Calculated properties

AlBaSiH [P3m1, #156], under biaxial strain of -0.8% in the (0001) plane by PET-MAD-S 1.6 (machine-learned potential) (remark: without LO-TO splitting) -> highest-frequency Γ mode without LO–TO splitting 1290 cm^-1
Mn2PCl [P4mm] by TPSS -> largest atomic spin magnetic moment 3.568 μ_B
wurtzite GaAs [P6₃mc, #186] by MACE-MPA-0 (machine-learned potential) -> bulk modulus K 66 GPa [observed: GaAs (F-43m): bulk modulus = 75.5 GPa]
HfWSe2Te2 [P3m1] by r2SCAN+rVV10 -> mass per unit volume 8.463 g cm⁻³, mean nearest-neighbor separation 2.669 Å, lattice parameter along the a axis 3.660 Å, cell parameter along the c axis 13.11 Å, W-site bond length averaged over the 6 nearest neighbours 2.666 Å
CuPt-ordered GaAs₀.₅Sb₀.₅, Pm site ordering, fraction of unlike pairs = 50% by DFT-LDA (remark: doubtful: it includes the strain energy of another functional's geometry) -> ΔE vs. R3m order -0.004 meV per atom
CuMo [R3̄m, #166] by PET-OMat-S (machine-learned potential) -> ΔEf 0.34 eV atom⁻¹
Si₃Ge₂Sn [P3m1, #156] by DFT (PBEsol) -> average volume per atom 23.1 A^3/atom
WHfB₂ [Amm2, #38] by MACE-MPA-0 (machine-learned potential) -> average volume per atom 11.4 A^3/atom